{"formula": "amorphous InGaZnO4 of low density (4.75 g/cm³)", "case": "Ga atom (bonded to 4 O; 2.26 Å from the defect) at interstitial H (charge -1; as a hydroxyl; nearest metals Ga at 2.3 Å, Zn at 2.4 Å, In at 2.6 Å, Zn at 2.9 Å and In at 3.0 Å)", "xc": "r2SCAN", "remark": "such values missed their lab check; a learned potential made the glass; metals trap two of the electrons, and in HSE06 such forms are almost never as stable as charge +1", "⁷¹Ga quadrupole coupling constant (C_Q) [MHz]": -18.5, "quadrupolar asymmetry": 0.71}